transition-state theory on optB88-vdW//r2SCAN+rVV10 predicts that the reaction NiCp2 → Ni(C5H5)* + C5H5* (NiCp2 = bis(cyclopentadienyl)nickel) on clean TiN(100) surface (10 Pa gas pressure, 1.16 nm² cell) (remark: r2SCAN+rVV10 missed its lab check on sticking probabilities; from a constrained structure, not a true saddle; with estimated vibrations) has a log10 of the rate constant of the reverse reaction in s⁻¹ at 250 °C of -1.8 and a log10 of the reactive uptake coefficient at 250 °C of 0.0.